Computed values

compound	functional	remark	result
copper germanium sulfide (010) (Cc)/barium metaniobate (010) (C222<sub>1</sub>) heterojunction	r2SCAN+rVV10 with HSE06 band edges	-	valence offset (film less substrate) 3.65 eV; conduction offset (film less substrate) 0.541 eV
iridium(111) (Fm-3m) covered by titanium monosilicide (001) (Pnma)	r2SCAN+rVV10	-	work of separation 4.57 J/m²; shortest distance across 2.30 Å; contact potential -1.68 eV
SiC<sub>2</sub>N<sub>4</sub>(111) (Pn-3m) covered by molybdenum dioxide (100) (P4<sub>2</sub>/mnm)	r2SCAN+rVV10	this method failed a lab check: work of separation	work of separation 1.08 J/m²
cobalt(II) fluoride (100) (P4<sub>2</sub>/mnm)/germanium(110) (Fd-3m) heterojunction	r2SCAN+rVV10 with HSE06 band edges	-	valence offset (film less substrate) -3.03 eV; conduction offset (film less substrate) 1.27 eV